Simulation summary

| crystal | system | theory | remark | ΔE_ads relative to the clean surface (positive = weaker adsorption) [eV] |
|---|---|---|---|---|
| H2 adsorbed on Ru(0001) precovered with 2.5 chd per nm² | 1.59 nm² cell, chd: 1,3-cyclohexadiene | optB88-vdW//rev-vdW-DF2 | the same calculation in rev-vdW-DF2 missed its lab check on clean surfaces; an adsorbed state may be short-lived; it may split as it lands; the clean surface's cell may differ in width | 0.25 |